Computed values

Compound  Space group  System  Method  Remark  Result
Si diffusion along the coincidence interface of Rh(111) with Ta-terminated WC-type TaN(0001)  -  matched at 16:13 surface cells, rotated by 13.9°, TaN strained by 1.5% and 1.5%  r2SCAN  this method missed its lab check; an idealized interface; may depend on the cell's width; metastable, as the host can rebuild around the defect  excess energy of the Si_Rh–V_Rh defect complex over the most favorable Si state there 1.09 eV
the gas-phase ligand exchange In(CH3)3 + TiCl4 → In(CH3)2Cl + Ti(CH3)Cl3  -  -  ωB97M-V//ωB97X-D3(BJ)  not checked against measurements  ΔH_rxn at 298 K -15.1 kJ/mol; reaction free energy ΔG at 100 °C and 1 bar -17.6 kJ/mol; reaction free energy ΔG at 200 °C and 1 bar -18.7 kJ/mol; reaction free energy ΔG at 300 °C and 1 bar -19.9 kJ/mol; reaction free energy ΔG at 400 °C and 1 bar -21.2 kJ/mol
Si-Si bond-breaking attack of NH2O⁻(aq) on the SiH2F-SiH3 cluster model of silicon  -  associative pathway, 3 additional explicit waters, etchant concentration 1 mol/L  r²SCAN-D4/SMD//B3LYP-D4  this method missed its lab check; rough, as its top isn't a saddle  largest free energy barrier at 25 °C measured from the reactants or any preceding on- or off-pathway minimum 70.5 kJ/mol; base-10 logarithm of the per-bond Eyring rate in s⁻¹ at 25 °C and an etchant concentration of 1 mol L⁻¹ 0.4
zinc-blende gallium phosphide  F-43m, no. 216  As(Ga), charge -1, spin 1/2, about C3v symmetry, nucleus: P with 3 Ga at 2.32 Å, 3.17 Å from the atom with the most spin  HSE06  -  local spin population from Voronoi analysis 0.034 electrons; PAW-sphere s spin population of the atom 0.005 electrons; p-orbital spin population in the atom's PAW sphere 0.010 electrons; atomic d spin population ρ_d (PAW sphere) 0.002 electrons
hydroxylated (101) face of α-cristobalite SiO2 with 4.9 OH nm⁻² present as single silanols  -  band of the umbrella of CH3 bonded to N (6 modes per cell) at the reacting site after the step O-H* + HfCp(NMe2)3 → O-Hf(NMe2)3* + CpH, A_cell = 1.6 nm²  r²SCAN+rVV10  such values missed their lab check in r2SCAN+rVV10; the product may have lower forms  lowest harmonic normal-mode frequency within the band 1420 cm⁻¹; harmonic vibrational frequency of the band's highest mode 1453 cm⁻¹
hexagonal gallium nitride  -  Zn(Ga)–In(Ga) pair, q = 0, S = 1/2, approximate Cs symmetry  PBEsol on HSE06 geometries  -  spin population summed over all Ga atoms 0.00 electrons; spin population summed over all In atoms 0.00 electrons; spin population summed over all N atoms 0.95 electrons; spin population summed over all Zn atoms 0.04 electrons
rutile germania  P42/mnm, no. 136  substitutional vanadium on the germanium site, charge +1, atom: Ge with 6 O at 1.86 to 1.92 Å, 2.9 Å from the defect  r2SCAN  -  ground-state Bader charge of Ge 2.58 e; Bader charge difference Δq of Ge (defective minus pristine crystal) 0.00 e
Ti_Ga-H complex near the a-HfO2/a-InGaZnO4 interface  -  distance from interface 1 into the amorphous InGaZnO4: 2.9 Å  r2SCAN  one site in one model; this method missed its lab check  bond length O-H (q = +2) 0.988 Å; ν̃_harm(O-H), charge state +2 3295 cm⁻¹; anharmonic ν̃(O–H) stretch, charge state +2 3000 cm⁻¹; O-D stretch frequency in the harmonic approximation, charge state +2 2399 cm⁻¹; anharmonic O-D LVM wavenumber, q = +2 2244 cm⁻¹
zinc-blende indium phosphide  -  Mn(In), charge -1, spin 5/2, about Td symmetry, nucleus: P with 1 Mn at 2.48 Å and 3 In at 2.54 Å, 2.48 Å from the atom with the most spin, mean of 4 alike  HSE06  -  local spin population from Voronoi analysis 0.015 electrons; p-orbital spin population in the atom's PAW sphere -0.016 electrons; atomic d spin population ρ_d (PAW sphere) 0.006 electrons
unmodified RuO2 (110) surface  -  ordered monolayer of the alcohol C8H18O (R-OH → RO* + H*, R = octyl, H* on a surface anion), surface density 5.1 molecules per nm², 2 in each cell  rev-vdW-DF2  r2SCAN+rVV10's magnetism here may be an artefact; protons moved, so the layer isn't quite the equation's product; without spin, though the layer may be magnetic  total number of gauche linkages in the tails 0 per cell; average number of molecule–surface bonds 1 per molecule; mean O_ads–Ru_surf bond length 2.09 Å
amorphous In-Ga oxide (In:Ga = 2:1)  -  O atom (bonded to 3 Ga; 2.60 Å from the defect) at an O vacancy (charge 0; the missing O was bonded to 2 In and 2 Ga; nearest metals Ga at 1.6 Å, Ga at 1.7 Å, In at 2.6 Å, In at 2.8 Å and Ga at 3.4 Å)  r2SCAN  not checked against measurements; a learned potential made the glass; includes a lasting rearrangement of the glass; with the core hole its sign may differ  ΔE_B(O 1s, initial state) with respect to the pristine-film O average 0.47 eV; defect-induced initial-state shift in the O 1s binding energy of the same atom 0.06 eV
the reaction Ir(EtCp)(chd)* → Ir(EtCp)* + chd* on Ir(111) precovered with 5.6 CO per nm²  -  1.61 nm² cell, chd: 1,3-cyclohexadiene  r²SCAN+rVV10//rev-vdW-DF2  the same calculation in rev-vdW-DF2 missed its lab check on clean surfaces' barriers; the barrier may be too high, as the path starts above the reactants' lowest state; DFT didn't follow the whole path  forward barrier E_a,fwd, referenced to the adsorbed reactant 1.39 eV
corundum (aluminum oxide)  -  V(Al)–N(O) pair, C1-symmetric defect with net charge -3  HSE06 at r²SCAN's lattice  -  mean separation of the defect's nitrogen atom from 3 neighbouring aluminum atoms 1.851 Å
In-Ga-Zn oxide (amorphous, 1:4:1 metal atomic ratio)  -  O atom (neighbours Ga at 1.89 Å (which has 4 O), Ga at 1.94 Å (4 O), Ga at 2.00 Å (6 O), Zn at 2.26 Å (5 O)), undefected host, quenched structure no. 8, broadening width 1 eV, energies corrected to reproduce the experimental peak in ZnO  LAK with a full core hole on r²SCAN geometries  not checked against measurements; a learned potential made the glass  O K-edge absorption intensity at the top of peak 1 of 2 (as a cross section) 1.22 Mb; O K-edge XANES peak height (absolute cross section, 2nd of 2 peaks) 0.91 Mb
4H-silicon carbide  -  V(C)–Ge(Si) pair, Si_h–C_k site pair, total magnetization 0 μ_B (q = +2) and 1 μ_B (q = +1)  r2SCAN  -  mass-weighted structural difference ΔQ = (Σ m_i ΔR_i²)^½ between charge states +2 and +1 1.75 amu^½ Å; largest single-atom relaxation between charge states +2 and +1 0.16 Å
Zn-Zr co-doped h-BN-like AlN (16.7% Zn, 16.7% Zr of cation sites), constrained to be planar  -  film constrained in plane to the (0001) net of the wurtzite phase, equibiaxial strain -2%, alloy modeled by one Al32Zn8Zr8N48 SQS  r²SCAN+rVV10  -  cell volume normalized per cation site 20.74 Å³; lattice parameter ratio c/a 1.523; mean in-plane stress (tensile positive) -34.2 GPa
monoclinic hafnia  P21/c, no. 14  Ca(Hf)–C(O) pair, charge -1, spin 1/2, on the O site with 3 Hf at a mean 2.08 Å, about C1 symmetry, nucleus: Hf with 6 O at 2.03 to 2.28 Å and 1 C at 2.22 Å, 2.22 Å from the atom with the most spin  PBEsol on HSE06 geometries  -  local spin population from Voronoi analysis 0.021 electrons
CuI + BCl3 → CuCl + BCl2I (gas-phase ligand exchange)  -  -  ωB97X-D3(BJ)  -  length of the reacting Cu–I bond in the first reactant 2.37 Å; Cu-I Mayer BO (reacting bond, reactant 1) 1.04; Hirshfeld atomic charge on copper in reactant 1 0.36 e; B–Cl bond length (reacting bond, second reactant) 1.74 Å; BO_Mayer(B–Cl) of the reacting bond in reactant 2 1.33; boron partial charge in reactant 2 (Hirshfeld scheme) 0.16 e
wurtzite zinc oxide  P63mc, no. 186  Sn(Zn)–Ag(Zn) pair, charge +2, spin 1/2, about C1 symmetry, nucleus: O with 3 Zn at 1.95 to 2.00 Å and 1 Ag at 2.03 Å, 2.03 Å from the atom with the most spin  r²SCAN on HSE06 geometries  -  ¹⁷O nuclear quadrupole coupling e²Qq/h -2.76 MHz; local spin population from Voronoi analysis 0.172 electrons
amorphous indium gallium oxide with an atomic In:Ga ratio of 1:2  -  In atom (bonded to 5 O; 2.50 Å from the defect) at interstitial H (charge -1; as a hydroxyl; nearest metals Ga at 2.3 Å, In at 2.5 Å, In at 2.5 Å, In at 2.8 Å and Ga at 3.1 Å)  HSE06 on r²SCAN geometries  such values missed their lab check, which had only other elements; a learned potential made the glass; metals trap two of the electrons, and in HSE06 such forms are almost never as stable as charge +1; includes a lasting rearrangement of the glass  ¹¹⁵In NMR quadrupolar coupling parameter C_Q 222 MHz
Al8SbAs7  F-43m  Ta on Al's site, an ordered alloy, on the 16e site with 4 As neighbours at a mean 2.48 Å  HSE06  spin-orbit coupling matters here, and is left out; less sure for a partly filled d or f shell; a charge may not be stable  (2+/1+) level relative to the valence band maximum 0.16 eV; (2+/1+) level's depth below the conduction band minimum 1.51 eV
O-doped SiGe (F-43m, 7.3×10²⁰ cm⁻³, 3.12% of Ge sites substituted)  -  ordered alloy, periodic array of neutral dopants, at the undoped r2SCAN lattice, site symmetry mm2, no spin-orbit coupling  LAK on r²SCAN geometries  not checked against measurements  shift of the lowest split CBM level upon doping -0.041 eV; fraction of conduction-band-edge spectral weight in the lowest of the split levels 69 %; doping-induced shift of the second-lowest level of the split conduction band edge 0.092 eV; spectral weight of the second-lowest level formed by splitting of the conduction band edge E_c 20 %
a single Ti adatom on Mo(110) under 1.5% of biaxial compression  -  -  r²SCAN+rVV10  -  shortest distance to an Mo atom at the most stable adsorption site 2.53 Å; height h at the preferred adsorption site, above the top atom of the clean surface 1.99 Å; q_Bader at the most stable adsorption site 0.77 e; absolute value of the Hirshfeld-projected spin moment on the adatom, most stable site 1.17 Bohr magnetons
monoclinic zirconium dioxide  P21/c, no. 14  interstitial iron (Fe(i)) diffusion, path: the lowest for long-range travel along one line, charge +3  r2SCAN  a change of spin could lower the barrier; not checked against measurements  migration energy 3.16 eV
rutile tin dioxide  P42/mnm, no. 136  Sb(Sn)–Al(Sn) pair, charge +1, spin 1/2, about C1 symmetry, nucleus: Al with 6 O at 1.85 to 2.12 Å, part of the defect, 2.12 Å from the atom with the most spin  DD-PBE0 on HSE06 geometries  -  e²qQ/h of ²⁷Al -3.68 MHz; local spin population from Voronoi analysis -0.007 electrons
the gas-phase protolysis SiH(CH3)3 + CH3CH2OH → Si(CH3)3(OCH2CH3) + H2  -  -  CCSD(T)//ωB97X-D3(BJ)  the same calculation in ωB97M-V missed its lab check on activation energies  enthalpy of the singlet transition state relative to the separated reactants at 298 K 143.6 kJ/mol
niobium nitride (NbN)  P-6m2, no. 187  Ag(Nb)  r2SCAN  not checked against measurements  heat of solution of silver (references: bulk Ag and bulk Nb) 5.14 eV
gas-phase silylation TaCp(CO)4 + SiH4 → Ta(SiH3)(CO)4 + CpH  -  -  PBE0-D3(BJ) on a saddle from the learned potential OrbMol-v2  not checked against measurements; DFT didn't confirm this saddle  singlet transition-state energy without ZPE relative to the free reactants 333.2 kJ/mol
clean Ti(0001) surface  -  O atom (bonded to 3 Ti of the surface; one of 2 alike) of reacted RuO4 (split into ORu (on Ti) and 3 × O (on Ti)), coverage 0.84 × 10¹⁴ cm⁻²  r²SCAN on r²SCAN+rVV10 geometries  other products may be lower  ground-state Bader charge of O -1.25 e; Bader atomic charge q(O) in the core-hole final state, hole charge counted -0.81 e; core-hole-induced increase in the adsorbate's Bader electron count (overestimates CT) 0.57; initial-state O 1s CLS range over like atoms (max − min) 0.05 eV
cluster-model (Si10, H-capped, (100)-like) edge Si(OH)2-Si bond under oxidation by H2O2 with NH3 in aqueous solution  -  extra explicit H2O: 3, etchant: 1 M and preassociated, oxidation: multistep  r²SCAN-D4/SMD//B3LYP-D4  this method missed its lab check  relative Gibbs energy of the pre-reactive complex (25 °C, separated reactants as zero) 5.6 kJ/mol; activation free energy from the separated reactants to the first transition state (Si–O bond formation) at 25 °C 36.4 kJ/mol; Gibbs energy of the addition intermediate at 25 °C measured from the isolated reactants 20.6 kJ/mol; second transition-state free energy at 25 °C for silicon–oxygen bond formation with hydrogen transfer and cleavage of the Si–Si and O–O bonds, referenced to infinitely separated reactants 9.3 kJ/mol; ΔG of the product complex vs. separated reactants (25 °C) -503.0 kJ/mol
HfZrO4  Pc  Si on Hf's site next to a vacancy of O, polar orthorhombic phase, Hf and Zr in alternate (001) planes, charge +2, at a 3-fold site of O, C1 symmetry, local vibrational mode: the highest of 2, mainly a stretch of O-Si  PBEsol at r²SCAN's lattice  its lab check passed, but had no case like this  ω_harm 806 cm⁻¹
Pt substituting for Se in free-standing monolayer InSe  -  -  r²SCAN+rVV10+SOC  such values missed their lab check  (0/1-) level relative to the valence band maximum 2.35 eV; (0/1-) level's depth below the conduction band minimum -0.30 eV; ε(0/-1) − E_vac -3.89 eV